Cl_O defect in a-In-Ga-O (In/Ga = 3/1), at an O site originally bonded to Ga at 1.89 Å, Ga at 1.98 Å, In at 2.15 Å, In at 2.45 Å | HSE06 (remark: a learned potential made the glass; not checked against measurements; one site in one model; includes a lasting rearrangement of the glass) | Fermi level, counted upwards from the conduction band minimum, at which the ion takes two electrons and parts into a neutral O vacancy and a distant ion (charge +1): 1.11 eV